DFT results

CoNiCu intermetallic (Imm2), (0 1 0) face, 8.8 Å film by revPBE -> net magnetization 0.79 μ_B/atom
CsCrF4 (cesium chromium fluoride) (P-62m) by DFT-PBEsol -> net magnetization 0.50 μ_B/atom
MnFeB2 (manganese iron boride), (100)-cut slab, about 7 Å thick (on the ordered crystal's own axes) by DFT-PBEsol -> net magnetization 0.78 μ_B/atom
LiCoO2 (lithium cobalt oxide) (P4/mmm) by DFT-PBE -> net magnetization 0.58 μ_B/atom